Computed values

[HSE] tetragonal Ba5AuZn4 [P4/mmm, no. 123], uniaxially strained by -0.75% along [100]: calculated bandgap = 0.0 eV
[DD-r²SCANH] C4H5BrIN3 [P-1]: calculated minimum direct band gap = 4.386 eV
[r²SCAN] monoclinic In6AlAs2Sb5 [Cm, no. 8]: E_f = -0.3 eV/atom
[EAM (force field)] rhombohedral Fe2Pt3Ni2 [R3m, no. 160]: G_VRH = 52.61 GPa, aggregate Young's modulus Y (VRH) = 144.2 GPa, C11 = 280.1 GPa, C12 = 154.3 GPa, C13 = 129.8 GPa, C33 = 290.4 GPa
[GGA-PBEsol] Ni5Sn [C2/m], spins ferromagnetic: total magnetic moment per atom = 0.0 μB per atom
[r²SCAN] tetragonal HfCr4Al3 [P4/mmm, no. 123], fixed TaCr4Al3 cell: total magnetic moment per atom = 1.3 μB per atom
[PBEsol+SOC] tetragonal UPtGa5 [P4/mmm, no. 123]: DOS near EF (about ±0.2 eV) = 0.976 states/eV per atom, maximum magnitude of the site-projected orbital moment = 0.604 Bohr magnetons
[GGA-PBEsol] rhombohedral BC2V6 [R-3, no. 148], biaxial ε∥ = +0.5%, (0001) plane: DOS near EF (about ±0.2 eV) = 0.852 states/eV per atom, total energy per atom referenced to zero strain = 0.728 meV/atom, ⟨σ∥⟩ (tension positive) = 2.483 GPa